Computed values

[DD-PBE0 on HSE06 geometries] wurtzite gallium nitride (P6_3mc, no. 186), Mg-In pair (MgGa–InGa), charge 0, spin 1/2, about C1 symmetry, nucleus: Ga with 4 N at 1.91 to 1.96 Å, 1.91 Å from the atom with the most spin, the 3rd highest in isotropic coupling's size of 3 such (remark: may not be the lowest state of this charge; the cell is far too small for this state; sensitive to the k-mesh): ⁶⁹Ga quadrupolar coupling constant C_Q = -8.96 MHz, N↑ − N↓ in the atom's Voronoi cell = -0.002 electrons